Computed values

RPBE predicts that the (110) surface of Cd2ZnTe3 in Cmc21 (13.2 Å film) has an electron affinity of 3.53 eV.

PBE gives ordered In0.6Al0.4P(11-20) in R3m, no. 160 (4.1 Å film) an electron affinity of 3.64 eV.

PBEsol gives Al3Ga2AsSb4(11-20) in R3m, no. 160 (8.6 Å film) an electron affinity of 4.17 eV.

HSE06@PBE predicts that the (001) surface of SiGe in C2/c (8.3 Å film, hydrogen-capped) has an electron affinity of 3.24 eV.

r2SCAN predicts that a (110) film of AlAs (about 12 Å thick) has an electron affinity of 4.27 eV.

LDA predicts that ordered Ge0.5Si0.5O2(001) in P21, no. 4 (21.1 Å film) has an electron affinity of 5.23 eV.

LDA gives ZnPbSSe(11-20) in P3m1, no. 156 (3.9 Å film) (remark: doubtful: the cells may differ in a second way, such as a distortion that only some of them made, so their differences needn't come from the stated change) an electron affinity of 2.95 eV.

HSE06@PBE gives NaNCO(11-20) in R3m, no. 160 (6.9 Å film) an electron affinity of 1.25 eV.